DFT results

Sr3Au4Si2 [C2/m] was studied in r²SCAN, where its density of states at the Fermi level equals 0.42 per eV per atom.
Ga3Pd2Sc3 [P-62m] was studied in r²SCAN, where its density of states at the Fermi level equals 0.56 per eV per atom.